| crystal | space group | case | functional | computed E$_{gap}$ [eV] |
|---|---|---|---|---|
| HfLuNO$_2$ | I2$_1$2$_1$2$_1$ | - | LAK | 3.12 |
| MnMgC$_2$O$_6$ | R-3 | -1.5% biaxial strain in the (10-10) plane, other dimensions held | M08-SO | 9.14 |